transition-state theory on optB88-vdW//r2SCAN+rVV10 gives the reaction C3H4F3S* → C3H3F3 + S* + H* at a full inhibitor layer of CF3C2H4SH (bound by CF3C2H4SH + NH2* → C3H4SF3* + NH3; 3.4 per nm²) on a-Si$_3$N$_4$ with an areal density of 4.3 per nm² for NH$_2$ and 4.3 per nm² for NH (1.16 nm² supercell) (remark: r2SCAN+rVV10 missed its lab check on layers' densities and losses; its edge-sharing tetrahedra may be unusually reactive; one patch of a glass that a learned potential made; the slab has a lower form) a k$_B$ T² d ln k$_{fwd}$/dT at 250 °C of 1.75 eV, a 250 °C rate constant in the forward direction, as log10(k/s⁻¹) of -3.9, a log10 of the reverse rate constant in s⁻¹ at 250 °C of 3.9, an activation energy from the local Arrhenius slope for gaseous product desorption at 250 °C of 0.49 eV and a log10 of the desorption rate constant of the gaseous product in s⁻¹ at 250 °C of 11.4.

r2SCAN+rVV10 gives antipolar orthorhombic (Pbca) HfO2 with Co on 9.38% of the cation sites and compensating vacancies on 4.69% of the O sites (stress-free, one quasi-random Hf29Co3O61 cell) (remark: not checked against measurements) an energy referenced to the polar Pca21 structure of -13.6 meV per formula unit.

DFT-r2SCAN predicts that a Zn atom (neighbours O at 1.93, 1.98, 2.02 and 2.04 Å; nearest metal Ga at 2.82 Å; 3.84 Å from the defect) at an O vacancy (charge +1; the missing O was bonded to 1 In and 2 Ga; nearest metals Ga at 1.6 Å, Ga at 2.8 Å, In at 2.8 Å, In at 2.9 Å and Zn at 3.2 Å) in amorphous In-Ga-Zn oxide (In:Ga:Zn = 1:2:1) (remark: not checked against measurements; a learned potential made the glass; the isotropic part lacks core polarization; this form is never the stable one in HSE06) has an A$_{iso}$(⁶⁷Zn) of 13.9 MHz, a zinc-67 principal hyperfine parameter A of smallest magnitude of 13.3 MHz, an intermediate-magnitude principal component of the zinc-67 hyperfine interaction of 14.1 MHz and a principal value of A(⁶⁷Zn) with the largest magnitude of 14.2 MHz.

HSE06 on r2SCAN geometries gives an In atom (bonded to 6 O; to 5 O without the defect; 2.77 Å from the defect) at interstitial H (charge -1; as a hydroxyl; nearest metals In at 2.7 Å, In at 2.8 Å, In at 2.9 Å, Ga at 2.9 Å and Zn at 3.1 Å) in amorphous In-Ga-Zn oxide (In:Ga:Zn = 3:1:1) (remark: such values missed their lab check, which had only other elements; a learned potential made the glass; it may ionize in a larger cell; metals trap two of the electrons, and in HSE06 such forms are almost never as stable as charge +1; includes a lasting rearrangement of the glass) a ¹¹⁵In quadrupolar coupling constant C_Q of -183 MHz.

DFT-r2SCAN gives P21/m AuAl(010) with one adsorbed Cl atom per cell (160 Å² surface cell, cell with β = 92°) a mean interatomic distance of bonded Al–Cl pairs linking added atoms and substrate of 2.14 Å.

DFT-r2SCAN gives F on O's site in amorphous Ga-Zn oxide (Ga:Zn = 5:1) (charge -1, as a fluoride ion, with two electrons trapped near it, with F bonded to Ga at 1.93 Å, Zn at 2.03 Å) (remark: a learned potential made the glass; the ion has left its site, so it's more like an interstitial near a neutral vacancy) a highest local vibrational mode frequency of the defect (harmonic, frozen host) of 456 cm-1 and a Bader effective charge of that F of -0.80 e.

ωB97X-D3(BJ) gives the gas-phase transition state leading from SiCl(CH$_3$)$_3$ + SiF(OSiH$_3$)$_3$ to SiF(CH$_3$)$_3$ + SiCl(OSiH$_3$)$_3$ (singlet path; second reactant: a molecular model of a fluoride; surface modeled: silica) an unsigned imaginary frequency ν$_i$ of 80 cm-1 and a Hirshfeld charge of the first reactant fragment of 0.02 e.

DFT-HSE06 predicts that the Y$_{Nb}$ defect in ferroelectric LiNbO$_3$ (R3c) has a nearest-neighbour Y–O distance, charge state +4 of 2.09 Å, an Y dopant offset from the lattice site at q = +4 of 0.33 Å, a nearest-neighbour Y–O distance, charge state +2 of 2.11 Å, an Y dopant offset from the lattice site at q = +2 of 0.25 Å, a nearest-neighbour Y–O distance, charge state -2 of 2.15 Å and an Y dopant offset from the lattice site at q = -2 of 0.04 Å.